Calculated properties

Crystal  Space group  System  Functional  Result
FeCo3Ga4  Im-3m  -  PBEsol  magnetic moment 0.00 μB/atom
AlSi4As  Pmn21  -  r2SCAN  crystallographic density Dx 2.81 g/cc; signed distance to the hull of all other phases (positive above) 38 meV/atom; cohesion energy 4.36 eV per atom
Ta5C4  I4/m  -  r2SCAN  shear modulus 183 GPa; E 455 GPa
BeSiN2  R3m  -  r2SCAN  formation energy -1.23 eV per atom
Pd2PtAl6  P4/mmm  -  r2SCAN, from the optical spectrum  plasma frequency of the Drude term 6.91 eV
BaSr2Al2Ge2  Immm  -  r2SCAN  crystallographic density Dx 4.10 g/cc; signed distance to the hull of all other phases (positive above) 3 meV/atom; cohesion energy 3.53 eV per atom; total density of states (TDOS) at EF 0.29 per eV per atom
BaYCu11O8  P2221  -  r2SCAN+U  volume per atom 14.0 Å³ per atom
Zr2Co2SnTe (101) surface  I-42d  non-spin-polarized  r2SCAN+rVV10  surface energy per unit area 2.09 J m-2